## MnI<sub>4</sub> (space group #2), V<sub>I</sub><sup>0</sup> defect (1-fold site), supercell of 30 atoms
HISS results
total magnetic moment per cell: 19 Bohr magnetons
largest atomic spin magnetic moment: 4.355 Bohr magnetons

## BaIrSbO6 (space group P312), neutral Sb interstitial, 27-atom cell
mBEEF results
total magnetic moment per cell: 0.997 Bohr magnetons
largest atomic spin magnetic moment: 0.348 Bohr magnetons

## NaCl-type barium oxide, H<sub>O</sub> defect, 1 of 16 replaced
DFT (PBEsol) results
remark: doubtful: the moment doesn't fit the electron count, so bands are partly filled on this k-mesh
total magnetic moment per cell: 0.778 Bohr magnetons
largest atomic spin magnetic moment: 0.016 Bohr magnetons

## GeSi2 (space group Pmna), Co substituting for Si (next to 4 Si), 1 in 16
BLYP results
remark: doubtful
total magnetic moment per cell: 0.127 Bohr magnetons
largest atomic spin magnetic moment: 0.075 Bohr magnetons

## SnS<sub>2</sub> (tin disulfide) (space group #227), Mo<sub>Sn</sub> defect, 1 of 16 replaced
MGGAC results
total magnetic moment per cell: 2.011 Bohr magnetons
largest atomic spin magnetic moment: 1.661 Bohr magnetons

## Ga<sub>3</sub>AlP<sub>3</sub>Sb (space group #156), Ni<sub>Al</sub> defect (next to 3 P and 1 Sb), 1 of 6 replaced
DFT (r2SCAN) results
remark: doubtful: the moment doesn't fit the electron count, so bands are partly filled on this k-mesh
total magnetic moment per cell: 1.75 Bohr magnetons
largest atomic spin magnetic moment: 1.075 Bohr magnetons

## Mg3Cd2Zn2O7 (space group Cm), Cu substituting for Mg (site 3 of 3), 1 in 9
r2SCAN+D3(BJ) results
total magnetic moment per cell: 1 Bohr magnetons
largest atomic spin magnetic moment: 0.664 Bohr magnetons

## Li5CuO4 (space group C2/m), neutral Li-on-Cu antisite, 40-atom cell
DFT (PBEsol) results
total magnetic moment per cell: 2 Bohr magnetons
largest atomic spin magnetic moment: 0.374 Bohr magnetons

## RbKBrI (space group P4/mmm), S substituting for I, 1 in 8
DFT (r2SCAN) results
total magnetic moment per cell: 0.999 Bohr magnetons
largest atomic spin magnetic moment: 0.514 Bohr magnetons

## InGaSSe (space group #160), Ge<sub>Ga</sub> defect (next to 1 In and 3 Se), 1 of 8 replaced
rVV10 results
remark: doubtful: the moment doesn't fit the electron count, so bands are partly filled on this k-mesh
total magnetic moment per cell: 0.557 Bohr magnetons
largest atomic spin magnetic moment: 0.069 Bohr magnetons

## Na3Bi (space group P-3c1), Ge substituting for Bi, 1 in 6
r2SCAN+D3(BJ)-ATM results
total magnetic moment per cell: 1 Bohr magnetons

## cubic lanthanum oxide (space group #206), Ta<sub>La</sub> defect (site 1 of 2), 1 of 16 replaced
mBEEF results
total magnetic moment per cell: 2 Bohr magnetons
largest atomic spin magnetic moment: 0.083 Bohr magnetons

## BaCuCrTe<sub>3</sub> (space group #11), V<sub>Ba</sub><sup>0</sup> defect, supercell of 24 atoms
BEEF-vdW results
remark: doubtful: the moment doesn't fit the electron count, so bands are partly filled on this k-mesh
total magnetic moment per cell: 10.99 Bohr magnetons
largest atomic spin magnetic moment: 3.176 Bohr magnetons

## NaGdSe<sub>2</sub> (space group #166), S<sub>Se</sub> defect, 12.5% S substitution
PBEsol+SOC results
remark: doubtful
total magnetic moment per cell: 27.82 Bohr magnetons
largest atomic spin magnetic moment: 6.731 Bohr magnetons
largest absolute orbital contribution to an atom's magnetic moment: 0.043 Bohr magnetons

## Sr<sub>5</sub>Cu<sub>2</sub>O<sub>8</sub> (space group #139), Cu<sub>i</sub><sup>0</sup> defect, supercell of 45 atoms
AM05 results
remark: doubtful
total magnetic moment per cell: 0.171 Bohr magnetons
largest atomic spin magnetic moment: 0.048 Bohr magnetons

## TaCo2 (space group Fd-3m), In substituting for Co, 1 in 16
optB88-vdW results
remark: doubtful
total magnetic moment per cell: 0.002 Bohr magnetons

## delafossite AgInO2 (space group R-3m), Bi substituting for Ag, 1 in 7
rev-vdW-DF2 results
remark: doubtful: the moment doesn't fit the electron count, so bands are partly filled on this k-mesh
total magnetic moment per cell: 1.481 Bohr magnetons
largest atomic spin magnetic moment: 0.404 Bohr magnetons

## double perovskite BiNaCs2F6, neutral F vacancy, 30-atom cell
DFT (r2SCAN) results
total magnetic moment per cell: 1.001 Bohr magnetons
largest atomic spin magnetic moment: 0.340 Bohr magnetons

## ordered Ge<sub>0.25</sub>Si<sub>0.75</sub> (space group #115), Co<sub>Si</sub> defect (site 3 of 4), 1 of 24 replaced
DFT (LDA) results
total magnetic moment per cell: 0.997 Bohr magnetons
largest atomic spin magnetic moment: 0.630 Bohr magnetons

## beta-cristobalite SiO2 (space group I-42d), V substituting for Si, 1 in 16
r2SCAN+D3(BJ)-ATM results
total magnetic moment per cell: 1 Bohr magnetons
largest atomic spin magnetic moment: 0.805 Bohr magnetons

## Co<sub>3</sub>CuN (space group #221), C<sub>N</sub> defect, 1 of 8 replaced
HSE12s results
total magnetic moment per cell: 47.07 Bohr magnetons
largest atomic spin magnetic moment: 2.088 Bohr magnetons

## Ca<sub>2</sub>AgO<sub>6</sub>I (space group #146), V<sub>Ca</sub><sup>0</sup> defect (site 2 of 2), supercell of 30 atoms
vdW-DF-cx results
total magnetic moment per cell: 1.974 Bohr magnetons
largest atomic spin magnetic moment: 0.362 Bohr magnetons

## D019 Fe<sub>3</sub>Ge, Co<sub>Ge</sub> defect, 1 of 6 replaced
DFT (PBEsol) results
remark: doubtful
total magnetic moment per cell: 35.68 Bohr magnetons

## BaAl<sub>4</sub>O<sub>7</sub> (space group #15), Zn<sub>Al</sub> defect (site 2 of 2), 1 of 8 replaced
WC results
total magnetic moment per cell: 1 Bohr magnetons
largest atomic spin magnetic moment: 0.219 Bohr magnetons